{"compound": "the gas-phase oxidative addition MoCl4 + H2O → MoH(OH)Cl4", "method": "ωB97X-D3(BJ)", "entropy of activation at 298 K and 1 bar relative to the separated reactants on the triplet path [J/(mol K)]": -141.3, "ZPE term in the triplet-channel enthalpy barrier referenced to infinitely separated reactants [kJ/mol]": -1.9}
{"compound": "gas-phase reaction HN(CH3)2 + cyclo[OSiH2OSiH2] → CH3N(CH3)SiH2OSiH2OH", "system": "second reactant: a molecular model of a siloxane ring of two Si; surface modeled: silica", "method": "ωB97X-D3(BJ)", "entropy of the singlet transition state relative to the separated reactants at 298 K and 1 bar [J/(mol K)]": -162.7, "zero-point energy correction to the activation enthalpy from separated reactants (singlet pathway) [kJ/mol]": 6.1}
{"compound": "gas-phase ligand exchange SiH3N(CH3)2 + Zn(C2H5)2 → SiH3CH2CH3 + Zn(N(CH3)2)(C2H5)", "method": "ωB97X-D3(BJ)", "entropy of the singlet transition state relative to the separated reactants at 298 K and 1 bar [J/(mol K)]": -206.5, "zero-point energy correction to the activation enthalpy from separated reactants (singlet pathway) [kJ/mol]": 6.4}
{"compound": "the gas-phase oxidative addition PtCl2(CO) + HI → PtHCl2I(CO)", "method": "ωB97X-D3(BJ)", "entropy of the singlet transition state relative to the separated reactants at 298 K and 1 bar [J/(mol K)]": -145.8, "zero-point energy correction to the activation enthalpy from separated reactants (singlet pathway) [kJ/mol]": 2.8}
{"compound": "gas-phase N₂H₄ activation by RhCl(PF₃) through oxidative addition to yield Rh(NH₂)₂Cl(PF₃)", "method": "ωB97X-D3(BJ)", "entropy of activation at 298 K and 1 bar relative to the separated reactants on the triplet path [J/(mol K)]": -159.0, "ZPE term in the triplet-channel enthalpy barrier referenced to infinitely separated reactants [kJ/mol]": -4.0}
{"compound": "O-transfer channel of the gas-phase WOCl₄ + CO reaction leading to WCl₄ + CO₂", "method": "ωB97X-D3(BJ)", "entropy of activation at 298 K and 1 bar relative to the separated reactants on the triplet path [J/(mol K)]": -109.1, "ZPE term in the triplet-channel enthalpy barrier referenced to infinitely separated reactants [kJ/mol]": -1.2}
{"compound": "protonolysis reaction SiBr₄(g) + N₂H₄(g) → SiBr₃NHNH₂(g) + HBr(g)", "method": "ωB97X-D3(BJ)", "entropy of the singlet transition state relative to the separated reactants at 298 K and 1 bar [J/(mol K)]": -161.2, "zero-point energy correction to the activation enthalpy from separated reactants (singlet pathway) [kJ/mol]": 5.7}
{"compound": "the gas-phase oxygen transfer Ru(C2H5)Cp(CO) + N2O → RuO(C2H5)Cp(CO) + N2", "method": "ωB97X-D3(BJ)", "entropy of the singlet transition state relative to the separated reactants at 298 K and 1 bar [J/(mol K)]": -139.4, "zero-point energy correction to the activation enthalpy from separated reactants (singlet pathway) [kJ/mol]": -3.6}
{"compound": "the gas-phase reaction Si(CH3)3(NHSi(CH3)3) + cyclo[OSiH2OSiH2OSiH2OSiH2] → Si(CH3)3(NHSiH2OSiH2OSiH2OSiH2OSi(CH3)3)", "system": "second reactant: a molecular model of a siloxane ring of four Si; surface modeled: silica", "method": "ωB97X-D3(BJ)", "entropy of the singlet transition state relative to the separated reactants at 298 K and 1 bar [J/(mol K)]": -236.0, "zero-point energy correction to the activation enthalpy from separated reactants (singlet pathway) [kJ/mol]": 12.8}
{"compound": "SiF₄ + SiH₃N(CH₃)₂ → SiF₃N(CH₃)₂ + SiH₃F (gas-phase ligand exchange)", "method": "ωB97X-D3(BJ)", "entropy of the singlet transition state relative to the separated reactants at 298 K and 1 bar [J/(mol K)]": -185.4, "zero-point energy correction to the activation enthalpy from separated reactants (singlet pathway) [kJ/mol]": 9.4}
{"compound": "gas-phase abstraction from RuCl₄ by SiH₃ to form RuCl₃ and SiH₃Cl", "method": "ωB97X-D3(BJ)", "remark": "a ground state's spin is unsure", "activation entropy at 298 K and 1 bar (from separated reactants, quartet path) [J/(mol K)]": -146.4, "zero-point contribution to the activation enthalpy (from separated reactants, quartet path) [kJ/mol]": 12.5}